First-principles data

a-SiO2 with an OH site density of 4.1 sites/nm², isopropoxodimethylaluminium adsorbed on a full inhibitor layer of bis(dimethylamino)dimethylsilane (bound by SiMe2(NMe2)2 + H* → SiC4H12N* + C2H7N; 2.1 per nm²), 10 Pa gas pressure, 1.45 nm² cell by transition-state theory on optB88-vdW//r2SCAN+rVV10 (remark: not checked against measurements; one patch of a glass that a learned potential made; the slab has a lower form; with estimated vibrations) -> log₁₀ of the equilibrium fractional surface coverage of the undissociated molecule at 250 °C, reactions excluded -3.1
bare Ru(0001), MoCl5 adsorbed on a full inhibitor layer of acetic acid (bound by AcOH → C2H3O2* + ½ H2; 7.6 per nm²), less one molecule per cell,, 1.57 nm² cell, gas at 10 Pa by transition-state theory on rev-vdW-DF2//r2SCAN+rVV10 (remark: not checked against measurements; the adsorbed precursor is ionized, so this holds only at about one per cell; with estimated vibrations) -> log₁₀ of the equilibrium fractional surface coverage of the undissociated molecule at 400 °C, reactions excluded -2.7
bare W(110), tetrakis(ethylmethylamido)hafnium adsorbed on a full inhibitor layer of bis(dimethylamino)dimethylsilane (bound by SiMe2(NMe2)2 → SiC4H12N* + C2H6N*; 1.3 per nm²), less one molecule per cell,, 1.48 nm² cell, gas at 10 Pa by transition-state theory on r2SCAN+rVV10 (remark: not checked against measurements; with estimated vibrations) -> log₁₀ of the equilibrium fractional surface coverage of the undissociated molecule at 250 °C, reactions excluded 0.0